Calculated properties

gaseous InCl(NH2), name: amidochloroindium
functional: ωB97X-D3(BJ)
In–Cl separation: 2.353 Å
In–N separation: 2.048 Å
chlorine–indium–nitrogen angle: 113 °

gaseous InCl3(CO)⁻, doublet, anion of: carbonyltrichloroindium
functional: ωB97X-D3(BJ)
remark: the ion is at best metastable
center-to-ligand In-Cl separation: 2.394 Å
In–C separation: 2.323 Å
smallest C–In–Cl bond angle: 107 °
largest C–In–Cl bond angle: 116 °
θ_min(Cl–In–Cl): 108 °
largest ∠Cl–In–Cl: 109 °